Formula & Space group & Functional & Average Zn-site bond length (4 nearest neighbors) [angstrom] \\
\hline
Hg$_2$MgTe$_5$Zn$_2$ & Cm & r2SCAN meta-GGA & 2.666 \\